Simulation summary

the vapor-phase conversion of Rh(CH2CHCH2)3 and AlI3 into Rh(CH2CHCH2)2I and Al(CH2CHCH2)I2 by exchange of ligands was studied in transition-state theory with Eckart tunneling on r²SCAN-D4//ωB97X-D3(BJ) (remark: not checked against measurements; overstated, as the saddle lies below the reactants), where its log10 k_HPL at 100 °C (k in cm³/molecule/s) equals -14.5, its log10 k_HPL at 200 °C (k in cm³/molecule/s) equals -13.7, its log10 k_HPL at 300 °C (k in cm³/molecule/s) equals -14.1 and its log10 k_HPL at 400 °C (k in cm³/molecule/s) equals -14.5.